Calculated properties

DFT-r2SCAN gives CuHf2Ir (#225) a net magnetic moment μ of 0.0 μ_B/atom.

DFT-r2SCAN predicts that CaF2 (#70) has a net magnetic moment μ of 0.0 μ_B/atom.

DFT-r2SCAN predicts that N5Sc3W (#166) has a net magnetic moment μ of 0.0 μ_B/atom.

DFT-r2SCAN predicts that O5RuY2 (#87) has a net magnetic moment μ of 0.0 μ_B/atom.